Computed values

According to HSE06, PtMn<sub>2</sub>Ge in P4/mmm, #123 has an average DOS within approximately ±0.2 eV of the Fermi level of 0.312 states/eV per atom, a near-E<sub>F</sub> spin polarization of -4.92 %, a modulus of rigidity (Hill average) of 44.88 GPa, an isotropic Young's modulus in the Voigt–Reuss–Hill (VRH) scheme of 118.3 GPa, an elastic modulus C<sub>11</sub> of 139.4 GPa and an elastic modulus C<sub>12</sub> of 72.03 GPa.

According to OFR2, Tl<sub>2</sub>SrO<sub>2</sub> in R-3m, #166 has a m<sub>e</sub>* of 0.25 m₀.

At the LDA level, In<sub>2</sub>Ir<sub>3</sub>Zr<sub>2</sub> in R-3m, #166 shows an average DOS within approximately ±0.2 eV of the Fermi level of 0.337 states/eV per atom.

According to PBEsol, anatase TiO<sub>2</sub> in I4<sub>1</sub>/amd, #141 (-1.6% biaxial strain in the (001) plane) has a lattice parameter a of 3.713 angstrom, a c of 9.816 angstrom, a density ρ of 3.920 g/cm3, an average nearest-neighbor distance of 1.910 angstrom, a minimum first-shell distance around O of 1.910 angstrom and a longest O bond length in the first coordination shell of 2.004 angstrom. Experiment gives unstrained TiO2 (anatase, I41/amd) a = 3.785, c = 9.514 Å and a density of 3.9 g/cm³.